Simulation summary

[PBEsol ΔSCF on r2SCAN+rVV10 geometries] hydroxylated monoclinic HfO₂ (-111) facet with 2.3 terminal OH and 2.3 μ-OH groups per nm², Al atom (bonded to H and 2 C, and to 2 O of the surface) of intact adsorbed AlHMe2, surface concentration Γ = 0.76 nm⁻² (remark: not checked against measurements; a bond of the surface opens): core-level Al 2p3/2 binding-energy shift (relative to Al bonded to H and 2 C in gaseous AlHMe2) = -1.78 eV
[r2SCAN+rVV10] Y₂O₃ in the amorphous state, one H2 molecule, lowest-energy interstitial site of one cell, centre 1.55 Å from the nearest pristine host atom, shortest contact with the host H···O 2.40 Å, static configuration (remark: a learned potential made the glass; bonds of the glass change; for the intact gas, which may also react with the glass): harmonic wavenumber of the guest with the glass held still (highest mode) = 4060 cm-1, harmonic wavenumber of the guest with the glass held still (2nd highest mode) = 890 cm-1, harmonic wavenumber of the guest with the glass held still (3rd highest mode) = 630 cm-1, harmonic wavenumber of the guest with the glass held still (4th highest mode) = 550 cm-1, harmonic wavenumber of the guest with the glass held still (5th highest mode) = 480 cm-1, harmonic wavenumber of the guest with the glass held still (6th highest mode) = 360 cm-1
[r²SCAN] hexagonal B₂Zr (#191), tin diffusing by the vacancy mechanism, substitutional on the Zr site, paired with V_Zr (remark: not checked against measurements; activation energies built on it missed their lab check): migration barrier (within the (001) plane) = 5.07 eV, upper bound on the migration barrier (in all three dimensions) = 8.60 eV, top of the highest hop in which the guest moves (above the lowest guest-vacancy pair) = 0.67 eV
[r2SCAN+rVV10] AcOH adsorbed on the bare IrO₂(110) surface, 0.83 intact molecules per nm² (remark: the thin slab distorts; at best metastable, as a reacted form is lower in r2SCAN+rVV10): shortest bond from adsorbate O to surface Ir = 2.05 Å, shortest hydrogen bond (O-H···O, from the adsorbate's H to the acceptor) = 1.78 Å, largest change in C-O bond length on adsorption = -0.053 Å, largest change in O-H bond length on adsorption = 0.023 Å, largest change in C-C bond length on adsorption = -0.014 Å
[TASK on r2SCAN geometries] Cd-doped Ge (Fd-3m, 3.12 at.% substitutional Cd, 1.4×10²¹ cm⁻³), neutral dopants in a periodic supercell, undoped r2SCAN lattice parameters, without SOC, CBM taken at L (remark: not checked against measurements): Fermi level below the valence band edge (undoped host with as many holes in jellium) = 0.791 eV
[r2SCAN + harmonic transition-state theory] Ru (P63/mmc), S migration by the interstitial mechanism, in the slowest direction, along [001] (remark: not checked against measurements; the small cell strains the interstitial, raising its energy; the small cell strains the saddle, raising its energy; most of the impurity would be trapped at vacancies, so a measured diffusivity would be lower): log10 of the diffusivity in m²/s (100 °C) = -21.1, log10 of the diffusivity in m²/s (400 °C) = -14.5, log10 of the diffusivity in m²/s (800 °C) = -11.5, activation energy of diffusion (Arrhenius slope at 400 °C) = 1.08 eV, log10 of the diffusion prefactor D0 in m²/s (400 °C) = -6.4
[CCSD(T) with measured sublimation enthalpies and rev-vdW-DF2's formation energy of the solid] reaction Cu(hfac)(vtms)(g) + 2 Al(CH3CH(CH2)CH3)3(g) → CuAl2(s) + vtms(g) + 19/8 CH3C(CH2)CH3(g) + 13/2 CH2CCH2(g) + 2 H2O(g) + 6 HF(g), hfac: hexafluoroacetylacetonate, vtms: vinyltrimethylsilane, SiC5H12: reaction enthalpy at 298 K = 11.64 eV
[LAK on r2SCAN geometries] BAs (space group F-43m) doped with Be to 1.1×10²¹ cm⁻³ (3.12% substitution of B), neutral dopants arranged periodically, fixed undoped r2SCAN cell, without spin-orbit interaction (remark: not checked against measurements): Fermi level below the valence band edge (undoped host with as many holes in rigid bands) = 0.386 eV, density of states at the Fermi level (undoped host with as many holes in rigid bands) = 4.8e+21 per eV per cm³
[rev-vdW-DF2] 1L MgBr₂ on 1L ZrSe₂ with parallel alignment and AbC-AbC stacking order, stacking listed bottom to top, anions in uppercase, layers strained to a common in-plane lattice constant (remark: not checked against measurements): electrostatic potential step (vacuum above minus below) = 146.7 mV, interlayer shear mode of rigid layers = 16.0 cm-1, interlayer breathing mode of rigid layers = 31.6 cm-1
[LAK on r2SCAN geometries] InGaZnO₄ in the amorphous state, In atom (bonded to 5 O; 3.27 Å from the defect) at an O vacancy with one H 2.7 Å away (charge -1; as H on metal; the missing O was bonded to 1 In and 3 Zn; the metals nearest to the vacant site are In at 1.4 Å, Zn at 2.2 Å, Zn at 2.4 Å, Zn at 3.0 Å and In at 3.2 Å) (remark: such values missed their lab check, which had only other elements; a learned potential made the glass; metals trap two of the electrons, and in HSE06 such forms are almost never as stable as charge +1; includes a lasting rearrangement of the glass): quadrupole coupling C_Q of ¹¹⁵In = -188 MHz
[r²SCAN] amorphous HfO2 between TiN(001) electrodes, N atom (bonded to 6 Ti at 1.97 to 2.46 Å; 2.1 Å from the defect's centre; 4.0 Å into the electrode from the electrode's other outer plane) at interstitial O (3.2 Å into the electrode from the electrode's outer plane) in a stack (remark: one small model of the interface; the stack has a lower, rebuilt form): Bader charge of N (ground state) = -1.64 e
[ωB97X-D3(BJ)] reactant complex of the gas-phase reaction MoH2Cp2 + Si(OH)(CH3)(OSiH3)2 → MoH(OSi(CH3)(OSiH3)2)Cp2 + H2, singlet; second reactant: a molecular model of a silanol beside a methyl; surface modeled: a low-k organosilicate: H-H distance (bond that the reaction forms) = 1.84 Å, H-H Mayer bond order (bond that the reaction forms) = 0.05
[rev-vdW-DF2] SiH2CH3 adsorbed on Ni/Si-terminated NiSi(111) precovered with 7.8 Ni per nm², 1.16 nm² cell (remark: this method missed its lab check on clean surfaces; a bond is so stretched that an adsorbate may be little more than its pieces; an adsorbed state may be short-lived): formation energy (against CH4(g), SiH4(g) and H2(g)) = -1.50 eV, change in adsorption energy from the clean surface (positive if weaker) = -0.77 eV
[optB86b-vdW on r2SCAN geometries] ScAl (Pm-3m), dissolved V, rich limits set by the pure elements or spontaneous vacancies, ignoring other compounds (remark: the same calculation in r2SCAN missed its lab check; this route is in doubt): equilibrium activation energy of diffusion by Sc vacancies, from its most stable site (Sc-rich) = 4.12 eV, equilibrium activation energy of diffusion by Al vacancies, from its most stable site (Sc-rich) = 3.19 eV, equilibrium activation energy of diffusion by Sc vacancies, from its most stable site (Al-rich) = 1.52 eV, equilibrium activation energy of diffusion by Al vacancies, from its most stable site (Al-rich) = 4.40 eV
[RPBE on r2SCAN geometries] Au (Fm-3m), dissolved Fe (remark: the same calculation in r2SCAN missed its lab check on differences between solutes): equilibrium activation energy of diffusion by vacancies, from its most stable site = 0.98 eV
[r2SCAN+rVV10] (101) surface of α-cristobalite SiO₂ with 4.9 Q³ silanols/nm², band of the bend of OH bonded to Si (mixed with the Si-O stretch of OH bonded to Si; motion of the slab's own bonds; the higher in wavenumber of 2 such; 2 modes per cell) at the reacting site before the step Al-O-H* + HfCl4 → Al-O-HfCl3* + HCl (earlier: AlMe3 monomer binds at O-H and loses Me as CH4, then H2O replaces the grafted group's Me with OH, releasing CH4 (twice)), A_cell = 1.6 nm²: share of the named motion in the band = 43 %
[r²SCAN] Mo (Im-3m), Ti-S pair (Ti on Mo's site and S on Mo's site), 108-site supercell, 2.47 Å apart, on lattice sites 2.73 Å apart, sharing no host neighbours: change in the relaxation volume on pairing = 0.6 Å³, largest displacement of a host atom = 0.04 Å, Bader charge of Ti = 1.20 e, shortest Ti-Mo distance = 2.72 Å, displacement of Ti off the lattice site = 0.04 Å, Bader charge of S = -1.10 e
[HSE06] rhombohedral BaO₃Ti, Ir_Ti defect, atoms exchanged with reservoirs of the pure elements (remark: a hybrid suits this metal reservoir poorly; not checked against measurements): formation energy with Fermi level at valence band top (charge 0) = 7.98 eV, formation energy with Fermi level at valence band top (charge -1) = 9.96 eV
[PBEsol on HSE06 geometries] theta-Al₂O₃, Mg_Al-Si_Al, charge -1, spin 1/2, on the Al site with 4 O at a mean 1.77 Å and the Al site with 6 O at a mean 1.93 Å, about C1 symmetry, nucleus: Mg with 6 O at 2.00 to 2.13 Å, part of the defect, 3.36 Å from the atom with the most spin (remark: this charge is never the stable one): quadrupole coupling eQVzz/h of ²⁵Mg = -4.65 MHz, net spin on the atom (in its Voronoi cell) = 0.001 electrons
[r2SCAN ΔSCF] beta-Ga2O3 (C2/m), Li on Ga's site next to interstitial Li, charge -1, on the Ga site with 6 O at 1.94 to 2.08 Å, atom: O with 2 Ga at 1.79 Å and 1 Li at 1.83 Å, 1.8 Å from the defect (remark: such values missed their lab check): core-level O 1s binding-energy shift (relative to the same site in the perfect crystal) = -1.26 eV, core-level O 1s binding-energy shift (relative to the mean over O's sites in the perfect crystal) = -1.14 eV, initial-state part of the O 1s shift (relative to the same site in the perfect crystal) = -1.39 eV, final-state (screening) part of the O 1s shift (relative to the same site in the perfect crystal) = 0.13 eV
[ωB97M-V//ωB97X-D3(BJ)] gas-phase dissociation LaCl2(OSiMe3)⁺ → LaCl2⁺ + OSiMe3 (remark: not checked against measurements): dissociation energy at 0 K = 2.70 eV
[r2SCAN ΔSCF] amorphous InGaZnO_x (In/Ga/Zn molar ratio 1/1/2), Zn atom (with a share of the trapped electrons; neighbours O at 1.93, 1.95 and 1.98 Å; nearest metal Ga at 2.47 Å; 1.49 Å from the defect) at an O vacancy (charge 0; the missing O was bonded to 2 Ga and 1 Zn; nearest metals Zn at 1.5 Å, Ga at 1.8 Å, Ga at 2.1 Å, Zn at 3.1 Å and Zn at 3.3 Å) (remark: not checked against measurements; a learned potential made the glass; includes a lasting rearrangement of the glass): core-level Zn 2p binding-energy shift (relative to its element's mean in the defect-free film) = -0.53 eV
[LAK + defect scattering theory] orthorhombic AlHf (#63), N at a vacancy of Al near Al on Hf's site (remark: not checked against measurements; another form has nearly the same energy): residual resistivity in the dilute limit (averaged over directions) = 53.4 μΩ cm per at.%
[r²SCAN] cubic GaSb (#216), uniaxial tension along [111] superimposed on a constant hydrostatic tensile stress of 2 GPa, other stress components relaxed, stress and strain relative to the hydrostatic state: transverse strain (along [1-10], at 1% tensile strain) = -0.1 %, transverse strain (along [1-10], at 2.5% tensile strain) = -0.3 %, transverse strain (along [1-10], at 5% tensile strain) = -0.6 %, transverse strain (along [1-10], at 7.5% tensile strain) = -0.7 %, transverse strain (along [1-10], at 10% tensile strain) = -0.9 %, transverse strain (along [1-10], at 12.5% tensile strain) = -0.9 %
[rev-vdW-DF2] AlI₃ adsorbed on (111)-oriented, Al/Sc-terminated Al₃Sc after prior adsorption of 7.7 Br atoms per nm², lateral cell area: 1.16 nm² (remark: this method missed its lab check on clean surfaces): adsorption energy (negative if bound) = -0.68 eV
[HSE06] amorphous HfO₂ on an amorphous In₂O₃ substrate, Hf atom (bonded to 6 O at 2.00 to 2.20 Å; 3.0 Å from the defect's centre; 0.5 Å into the amorphous HfO2 from the interface) at an O vacancy with added N (charge +5; 0.4 Å into the amorphous In2O3 from the interface) in a stack (remark: one small model of the interface; includes a wider rearrangement of the stack; an unsure alignment; atoms move off their sites; the passivant doesn't stay bonded at the defect; a lower structure may be missing): intrinsic-atomic-orbital (IAO) charge of Hf (ground state) = 1.58 e
[r2SCAN + T-matrix and Boltzmann transport] B4 OZn, Ag_Zn defect, charge state -1, free-carrier scattering neglected, directionally averaged (remark: this method missed its lab check on dopants that give free carriers; the defect's scattering is probably a little low; rough, as an atom is too loosely held to be harmonic): threshold defect concentration (lowering the lattice thermal conductivity at 300 K by 10%) = 8.2e+18 cm⁻³, threshold defect concentration (lowering the lattice thermal conductivity at 300 K by 50%) = 1.4e+20 cm⁻³
[r2SCAN+rVV10//rev-vdW-DF2] Ti(CH₃)Cl₃* → Ti(CH₂)Cl₃* + H* on Si-terminated C54-TiSi₂(111) with 10.3 Cl/nm² preadsorbed, lateral cell area: 1.36 nm² (remark: the same calculation in rev-vdW-DF2 missed its lab check on clean surfaces' barriers; the layer has a lower arrangement that the search missed; the surface itself rearranges; counts from the reactant's rearranged layer; the top may be too high, as its layer is in a higher form than the reactant's; may include a further rebuilding of the surface): energy of the transition state relative to the gas-phase reactant = 1.58 eV
[r²SCAN] substitutional tungsten impurity at the Σ5 (310)[001] symmetric tilt grain boundary in face-centered cubic copper, 40-site bicrystal (narrowest width 3.6 Å, GBs 12 Å apart) with one W per 0.20 nm² of GB, stretched normal to the GB plane at 0 K with the lateral cell vectors frozen, strain defined with respect to the clean GB cell's length: distance between the Cu-Cu neighbours that the load stretches most (at the highest stress) = 3.19 Å, radius of the largest void, to the nearest nucleus (at the highest stress) = 2.2 Å, largest lateral slip between neighbouring atoms (at the highest stress) = 0.1 Å
[HSE06] a C dangling bond (backed by three Si) with As in place of the C near the interface of SiO2 on the polar faces of 4H-SiC, 1.0 Å into the 4H-SiC from interface 2, the C face, (000-1), of 4H-SiC against SiO2 (remark: one site in one model; this method missed its lab check): transition level above valence band of 4H-SiC (+1/0) = 0.05 eV
[r2SCAN+rVV10//rev-vdW-DF2] RhCl(PF3)2 adsorbed on Rh(100) (remark: the same calculation in rev-vdW-DF2 missed its lab check; a bond is so stretched that an adsorbate may be little more than its pieces; some starts fell apart, so it may be short-lived): adsorption energy (negative if bound) = -4.56 eV, formation energy (against Rh(s), HCl(g), HF(g), PH3(g) and H2(g)) = -7.71 eV
[DD-r2SCAN] 3C-CSi, Mg_Si defect, net magnetization 3 μB (q = +1), 2 μB (q = 0) (remark: such values missed their lab check): relaxation energy (charge +1, from the geometry of charge 0) = 0.33 eV, Huang Rhys factor (charge +1, from the geometry of charge 0) = 5.0, effective phonon energy (charge +1, along the +1/0 configuration coordinate) = 57 meV, relaxation energy (charge 0, from the geometry of charge +1) = 0.37 eV, Huang Rhys factor (charge 0, from the geometry of charge +1) = 5.3, effective phonon energy (charge 0, along the +1/0 configuration coordinate) = 63 meV